First-principles data

| formula | symmetry | case | theory | mean lattice thermal conductivity in grains of 20 nm at 300 K by the Boltzmann equation in r2SCAN, with one element's mass changed [W/(m K)] |
|---|---|---|---|---|
| perovskite barium stannate | - | temperature: 300, grain: 20, mass of: O, mass: 4.0 | Boltzmann equation in r2SCAN, with O's mass set to 4 | 6.99 |
| BeSnP2 | P-4m2 | temperature: 300, grain: 20, mass of: Be, mass: 65.4 | Boltzmann equation in r2SCAN, with Be's mass set to 65.4 | 5.46 |
| MgIn2P4 | I-42d | temperature: 300, grain: 20, mass of: In, mass: 31.0 | Boltzmann equation in r2SCAN+rVV10, with In's mass set to 31 | 2.12 |